First-principles data

1. a-SiO2 (4.1 OH/nm²), reaction O-H* + SiH2(NEt2)2 → O-SiH(NEt2)2* + H2 (SiH2(NEt2)2 = bis(diethylamino)silane), 1.45 nm² surface unit cell, gas-phase pressure of 10 Pa: transition-state theory on HSE06-D3(BJ)//r2SCAN+rVV10 (remark: r2SCAN+rVV10 missed its lab check on sticking probabilities; one patch of a glass that a learned potential made; the adsorbed and transition states count from slightly different forms of the surface; the slab has a lower form; with estimated vibrations) log10 of the rate constant of the reaction from the adsorbed state in s⁻¹ (250 °C) -2.2